DFT results

rhombohedral Bi2Se3 (R-3m), B on Bi's site by DD-RSH-CAM → d_min(B–Se), q = 0 1.96 Å, distance of the B atom from the lattice site, charge 0 1.13 Å